Simulation summary

GGA-PBEsol predicts that Mo6MnFeAl4C4 (Cm, #8) has a volume of 12.4 Å³ per atom.
HSE gives BaGa2B2S7 (R32, #155) a density ρ of 2.566 g/cm3, a nearest-neighbor distance averaged over all atoms of 2.008 angstrom, an a of 6.032 angstrom, a lattice parameter c of 32.21 angstrom and an average distance from the S site to its first coordination shell of 1.897 angstrom.
HSE predicts that Re3Ir (Pm-3m) (+2% biaxial strain in the (001) plane, other dimensions held) has a calculated E_gap of 0.00 eV.
HSE predicts that ScBiO4 (Cmmm, #65) (at 6 GPa) has an electron band mass of 0.29 m0.